{"compound": "aqueous cleavage of the Si-O bond of Si(CH3)(OH)2-OSiH3 (a cluster model of a low-k organosilicate) by acetic acid", "system": "3 additional explicit H₂O, etchant at 1 mol L⁻¹, associative reaction path", "method": "ωB97M-V/SMD//B3LYP-D4", "remark": "this method missed its lab check", "gas-phase electronic contribution to ΔG‡ at 25 °C [kJ/mol]": 2.5, "continuum solvation contribution to ΔG‡ at 25 °C [kJ/mol]": 19.7, "ZPE contribution to ΔG‡ at 25 °C [kJ/mol]": 6.3, "ΔH‡_thermal (25 °C, excl. ZPE) [kJ/mol]": -0.3, "−TΔS contribution to ΔG‡ at 25 °C [kJ/mol]": 53.8}
{"compound": "AlH3(N(CH3)3) adsorbed on Al/Ni-terminated NiAl(110) precovered with 0.6 iPr-amd per nm²", "system": "1.64 nm² cell, iPr-amd: N,N'-diisopropylacetamidinate", "method": "RPBE//rev-vdW-DF2", "remark": "the same calculation in rev-vdW-DF2 missed its lab check on clean surfaces; the clean surface's cell may differ in width", "weakening of adsorption relative to the clean surface (positive if weaker) [eV]": 0.10}
{"compound": "alpha-Al2O3", "space_group": "R-3c", "system": "silicon–hydrogen complex (Si_Al–H_i), overall spin moment 1 μB when the defect charge is -1, 0 μB when it is -2, metastable arrangement when it is -2", "method": "HISS", "remark": "such barriers missed their lab check, and real ones can be far lower", "classical electron-capture energy barrier from the crossing of the configuration-coordinate curves, initial charge -1 [eV]": 0.03, "activation barrier for capture of an electron at charge -1, Marcus model [eV]": 0.03}
{"compound": "low-cristobalite SiO2(101) (NH2 coverage: 4.9 nm⁻²)", "system": "band of the antisymmetric N-H stretch of weakly hydrogen-bonded NH2 bonded to Hf and Si (one mode per cell) at the reacting site after the step N-H* + HfCl4 → N-HfCl3* + HCl, in-plane cell area of 1.6 nm²", "method": "HSE06-D3(BJ)", "remark": "one of several forms of this termination; the product may have lower forms", "avg. bond length (stretching bonds) [Å]": 1.017}